First-principles data

Within transition-state theory on rev-vdW-DF2//r²SCAN+rVV10, the reaction O-[C3H9Si]* + TiBr4 → O-TiBr3* + [C3H9Si]Br at a full inhibitor layer of (dimethylamino)trimethylsilane (bound by SiMe3(NMe2) + H* → SiC3H9* + C2H7N; 0.7 per nm²) on methylated amorphous SiO2 with 2.8 × 10¹⁴ Si-CH3/cm² and 1.4 × 10¹⁴ OH/cm² (SiOCH model) (1.45 nm² cell, gas at 10 Pa) (remark: not checked against measurements; one patch of a glass that a learned potential made; the slab may have a lower form; with estimated vibrations) is found to have a log10 of the forward rate constant from the adsorbed state (s⁻¹) at 400 °C of -0.7.

Within transition-state theory on HSE06-D3(BJ)//r²SCAN+rVV10, the reaction Mo(C6H6)2 → Mo(C6H6)* + C6H6 at a full inhibitor layer of aniline (bound by aniline + OH* → C6H6N* + H2O; 4.5 per nm²) on amorphous Al2O3 film surface with an areal OH density of 7.2/nm² (1.11 nm² cell, gas at 10 Pa) (remark: not checked against measurements; a structure isn't fully relaxed; a surface atom is drawn up, over an unknown barrier; from a constrained structure, not a true saddle; one patch of a glass that a learned potential made; the slab has a lower form; with estimated vibrations) is found to have a log10 of the forward rate constant from the adsorbed state (s⁻¹) at 250 °C of -81.7.

Within transition-state theory on optB88-vdW//r²SCAN+rVV10, the reaction MoO2Cl2 → MoO2Cl* + Cl* at a full inhibitor layer of trichloro(propyl)silane (bound by Si(nPr)Cl3 → SiC3H7* + 3 Cl*; 2.0 per nm²) on clean (110) facet of Mo (1.54 nm² cell, gas at 10 Pa) (remark: not checked against measurements; from a constrained structure, not a true saddle; the inhibitors move aside, over an unknown barrier; the top may be a constrained point on the way into the layer; with estimated vibrations) is found to have a log10 of the forward rate constant from the adsorbed state (s⁻¹) at 400 °C of 12.2.

The reaction PhSH → SPh* + H* (by S-H scission; PhSH = benzenethiol) on amorphous HfO2 film surface with an areal OH density of 6.7/nm² (1.19 nm² cell, gas at 10 Pa) was studied in transition-state theory on HSE06-D3(BJ)//r²SCAN+rVV10 (remark: r2SCAN+rVV10 missed its lab check on sticking probabilities; one patch of a glass that a learned potential made; with estimated vibrations), where its log10 of the forward rate constant from the adsorbed state (s⁻¹) at 250 °C equals 12.4.